Simulation summary

When rock-salt NaF (Fm-3m) is calculated with r²SCAN0, the ε_∞ is 1.75. When it is measured, the electronic permittivity is 1.74 (NaCl structure, square of refractive index).